DFT results

Calculations on an O atom (of a hydroxyl; neighbours Zn at 2.00 Å (which has 4 O), In at 2.13 Å (6 O), In at 2.22 Å (6 O); H at 1.026 Å; 1.03 Å from the defect) at interstitial H (charge +1; as a hydroxyl; nearest metals Zn at 2.2 Å, Zn at 2.6 Å, In at 2.6 Å, In at 2.7 Å and In at 2.8 Å) in a-In–Ga–Zn–O with cation ratio In:Ga:Zn = 4:2:3 with r²SCAN ΔSCF (remark: a learned potential made the glass; without the cell's charged background, about 0.2 eV higher per unit of positive charge) yield an O 1s core-level shift (CLS) from the mean O binding energy in the pristine film of 1.29 eV.